PET-OMat-S (machine-learned potential) run on tetragonal NaTbO2 (space group I41/amd), -0.5% biaxial strain in the (001) plane finished: energy relative to the unstrained structure = 0.484 meV/atom, average in-plane stress (tensile positive) = -1.101 GPa
HISS run on MgTaCo2 (space group P4/mmm), +0.8% biaxial strain in the (001) plane (remark: doubtful) finished: energy relative to the unstrained structure = 1.424 meV/atom, average in-plane stress (tensile positive) = 1.931 GPa
DFT (r2SCAN) run on RbKZnSn (space group P21/m), +3.6% biaxial strain in the (001) plane, other dimensions held finished: energy relative to the unstrained structure = 8.304 meV/atom, average in-plane stress (tensile positive) = 0.906 GPa
MACE-MPA-0 (machine-learned potential) run on orthorhombic Ta2AlCo5 (space group C222), -1.2% uniaxial strain along [100] finished: energy relative to the unstrained structure = 1.347 meV/atom, σ_uniaxial (tensile > 0) = -2.851 GPa
r²SCAN+D3(BJ)-ATM run on trigonal Sc2AlF9 (space group P-3m1), -2.4% biaxial strain in the (0001) plane finished: energy relative to the unstrained structure = 6.336 meV/atom, average in-plane stress (tensile positive) = -2.915 GPa
Stillinger-Weber (force field) run on monoclinic ordered Cd0.75Zn0.25S0.75Te0.25 (space group Pm), +1% biaxial strain in the (010) plane finished: energy relative to the unstrained structure = 1.984 meV/atom, average in-plane stress (tensile positive) = 1.224 GPa
DFT (LDA) run on hexagonal GaBNAs (space group P-6m2), -1% biaxial strain in the (0001) plane finished: energy relative to the unstrained structure = 5.352 meV/atom, average in-plane stress (tensile positive) = -5.678 GPa
PET-MAD-S 1.6 (machine-learned potential) run on monoclinic MgBeCd4Se2Te4 (space group C2), +2% uniaxial strain along [010], other dimensions held finished: energy relative to the unstrained structure = 2.113 meV/atom, σ_uniaxial (tensile > 0) = 1.111 GPa
rigid-ion Morse (force field) run on SnSiO4 (space group Cmmm), +3% biaxial strain in the (010) plane, other dimensions held finished: energy relative to the unstrained structure = 37.42 meV/atom, average in-plane stress (tensile positive) = 18.38 GPa
HISS run on tetragonal NbAs (space group I41md), -1% biaxial strain in the (110) plane finished: energy relative to the unstrained structure = 4.891 meV/atom, average in-plane stress (tensile positive) = -4.679 GPa
GFN1-xTB (tight binding) run on tetragonal AlB4N5 (space group I-4), +3% biaxial strain in the (001) plane finished: energy relative to the unstrained structure = 20.85 meV/atom, average in-plane stress (tensile positive) = 15.54 GPa
DFT-PBEsol run on NaLiRaSnSe4 (space group I-4), +2.4% uniaxial strain along [001] finished: energy relative to the unstrained structure = 1.477 meV/atom, σ_uniaxial (tensile > 0) = 0.677 GPa
Stillinger-Weber (force field) run on rhombohedral ordered Cd0.6Zn0.4Se0.4Te0.6 (space group R3m), +1.5% biaxial strain in the (0001) plane finished: energy relative to the unstrained structure = 3.883 meV/atom, average in-plane stress (tensile positive) = 1.423 GPa
DFT (r2SCAN) run on rhombohedral ordered Rb2Se0.5Te0.5 (space group R-3m), -2.4% biaxial strain in the (11-20) plane finished: energy relative to the unstrained structure = 3.851 meV/atom, average in-plane stress (tensile positive) = -0.548 GPa
DFT-PBEsol run on monoclinic Ag2CO3, +1.5% biaxial strain in the (010) plane finished: energy relative to the unstrained structure = 1.519 meV/atom, average in-plane stress (tensile positive) = 1.292 GPa
PET-OMat-S (machine-learned potential) run on tetragonal ZnInAlS4 (space group I-4), +3% biaxial strain in the (100) plane finished: energy relative to the unstrained structure = 7.260 meV/atom, average in-plane stress (tensile positive) = 1.621 GPa